Calculated properties

* a-InGaZnO₄ model prepared by cooling at 270 K/ps, Ga atom (neighbours O at 1.81, 1.87 and 1.88 Å; H at 1.62 Å; nearest metal Zn at 2.83 Å; 1.62 Å from the defect) at an O vacancy holding one H (charge 0; as H on metal; the missing O was bonded to 2 In and 1 Ga; nearest metals Ga at 1.7 Å, In at 2.3 Å, In at 3.3 Å, Ga at 3.5 Å and Zn at 3.7 Å): LAK on r2SCAN geometries (remark: not checked against measurements; a learned potential made the glass; the isotropic part lacks core polarization; this form is never the stable one in HSE06) isotropic ⁶⁹Ga hyperfine coupling 57.0 MHz, principal ⁶⁹Ga hyperfine value (smallest in size) 53.7 MHz, principal ⁶⁹Ga hyperfine value (middle in size) 54.0 MHz, principal ⁶⁹Ga hyperfine value (largest in size) 63.2 MHz